First-principles data

Q: What does DFT (LDA) give for ordered Cd0.5Hg0.5Se (space group No. 115) (superlattice period 1 + 1)?
A: The volume is 27.5 Å^3/atom.